bilayer of MoSiGeN4 (N-Si-N-Mo-N-Ge-N from the bottom) on MoSi2N4 in AbBcBbA CaAbAaC stacking, anion positions in capital letters, lowest plane first, strained to remove the lattice mismatch by rev-vdW-DF2 (remark: not checked against measurements) => E − E(AbBcBbA BcCaCcB) 0.03 meV per unit cell, distance from the top atomic plane of the lower layer to the bottom atomic plane of the upper layer 2.991 Å, dipole potential step (upper vacuum relative to lower vacuum) -722.9 mV, wavenumber of the rigid-layer shear mode 17.2 cm^-1, LB mode frequency (rigid-layer approximation) 31.1 cm^-1
bilayer of WSiGeN4 (N-Ge-N-W-N-Si-N from the bottom) on WSiGeN4 (N-Si-N-W-N-Ge-N from the bottom) in AbBcBbA AbBcBbA stacking, sites labeled bottom to top, uppercase for anions and lowercase for cations by optB86b-vdW (remark: not checked against measurements) => E − E(AbBcBbA BcCaCcB) 62.19 meV per unit cell, distance from the top atomic plane of the lower layer to the bottom atomic plane of the upper layer 3.387 Å
a parallel bilayer of MoSi2N4 in AbBcBbA AbBcBbA stacking, at -2% biaxial strain, sites lettered from the bottom, anions in capitals by LDA (remark: not checked against measurements) => E − E(AbBcBbA BcCaCcB) 35.08 meV per unit cell, distance from the top atomic plane of the lower layer to the bottom atomic plane of the upper layer 3.572 Å